Computed values

a wurtzite Al0.67Sc0.33N(0001) film sandwiched between two Pt(111) electrodes under short-circuit boundary conditions (8 cation planes thick, ordered alloy with zigzag chains of the rarer cation, fcc Pt strained to fit the film, abrupt single-domain model, with Hf in place of all the outermost cations at its top interface, polarized toward the top interface, at the interface that the polarization points toward) was studied in r2SCAN+rVV10 (remark: not checked against measurements), where its interfacial separation (outermost film cations to first electrode plane) equals 2.27 Å, its first-layer buckling of the electrode equals 0.08 Å, its net charge of the nearer electrode half by Bader partitioning, normalised to interface area equals -7.98 e/nm², its mean Bader charge on the outermost nitrogen atoms of the film equals -1.82 e and its z(outermost N) − z(outermost cations) in the film (z pointing outward) equals -0.86 Å. Within r2SCAN+rVV10, a shorted capacitor of wurtzite Zn0.67Mg0.33O (0001) between Ti-ended TiC(111) electrodes (8 cation planes thick, ordered alloy with zigzag chains of the rarer cation, rock-salt TiC strained to fit the film, single domain, at the interface that the polarization points toward) (remark: not checked against measurements; the electrode is strained by up to 6.1%; an interface reacted) is found to have an interfacial separation (outermost film cations to first electrode plane) of 2.82 Å, a first-layer buckling of the electrode of 0.01 Å, a net charge of the nearer electrode half by Bader partitioning, normalised to interface area of 8.64 e/nm², a mean Bader charge on the outermost oxygen atoms of the film of -1.41 e and a z(outermost O) − z(outermost cations) in the film (z pointing outward) of 1.82 Å.